First-principles data

| Formula | Symmetry | System | Theory | Remark | Result |
|---|---|---|---|---|---|
| HfS2 | R-3m, no. 166 | sheet, 3 layers | optB88-vdW | - | conduction-band effective mass 0.40 m_e |
| Nb5SrO8 | P4/m, no. 83 | neutral O monovacancy (VO) (site 2 of 2), 28-atom cell | r2SCAN meta-GGA | - | electronic density of states near the Fermi level (within about 0.4 eV) 0.198 states/eV per atom |
| clinopyroxene FeLiSi2O6 | C2/c, no. 15 | (110)-oriented surface, 12.6 Å film | HLE16 | not the ground state | max. atomic spin moment ms 4.008 Bohr magnetons |
| PtIrLa3 | C2/m, no. 12 | Pt-site Cu (CuPt), 1 in 6 | SevenNet-0 (machine-learned potential) | - | substitution energy E_sub 2.0 eV |
| Al3Ni4Hf | R-3m, no. 166 | neutral antisite Ni on the Hf sublattice (NiHf), 32-atom cell, from the pure elements | r2SCAN meta-GGA | - | E_f 1.2 eV |
| V2TaMoS8 | P-6m2 | Sb substituting for S (site 4 of 4), 1 in 24 | HSE06+D3(BJ) | - | electronic density of states near the Fermi level (within about 0.4 eV) 0.197 states/eV per atom; spin polarization near EF -32.90 %; total spin moment per cell 5.536 Bohr magnetons; max. atomic spin moment ms 1.028 Bohr magnetons |
| Pd4Ti4Zr3Hf | I4mm, no. 107 | - | DFT (PBEsol) | - | formation energy -0.5 eV per atom |
| IrMgNa2O4 | P2/m, no. 10 | O-site N (NO) (6-fold site), 1 in 16 | HSEsol | - | electronic density of states near the Fermi level (within about 0.4 eV) 0.006 states/eV per atom; total spin moment per cell 5 Bohr magnetons; max. atomic spin moment ms 0.736 Bohr magnetons |